At the rev-vdW-DF2 level, the dissociation of adsorbed AlI3 into adsorbed AlI2 and I on CH2CHCH2-precovered Al/Rh-terminated RhAl(110) (3.0 CH2CHCH2/nm²) (1.01 nm² cell) (remark: this method missed its lab check on clean surfaces' barriers; no saddle, and the path may rise further) shows an E_max(proposed path) − E(adsorbed reactant) of 0.82 eV and an E_max(proposed path) − E(gas-phase reactant) of -1.54 eV. At the rev-vdW-DF2 level, Al(CH3)2(Cp)* → Al(CH3)(Cp)* + CH3* on the Al/Ru-terminated RuAl(110) surface (remark: this method missed its lab check; an adsorbate's ring lies on the surface, and has nearly left its metal; no saddle was found on the path) shows an E_max(proposed path) − E(adsorbed reactant) of 0.01 eV. According to optB88-vdW//rev-vdW-DF2, the reaction SiBrI3* → SiBrI2* + I* on Si-terminated ZrSi2(021) (axes c < a < b) (remark: the same calculation in rev-vdW-DF2 missed its lab check; an adsorbed state has a lower form, perhaps behind a barrier; no saddle, as the path falls straight to the products; the top lies below the separated reactants or products) has an E_max(proposed path) − E(adsorbed reactant) of -0.07 eV. According to r2SCAN+rVV10//rev-vdW-DF2, the dissociation of adsorbed AlCl3 into adsorbed AlCl2 and Cl on Mo(110) (remark: the same calculation in rev-vdW-DF2 missed its lab check; it probably has a faster way to split; no saddle, as the path falls straight to the products; further bonds break past the saddle) has an E_max(proposed path) − E(adsorbed reactant) of 0.25 eV and an E_max(proposed path) − E(gas-phase reactant) of -2.48 eV.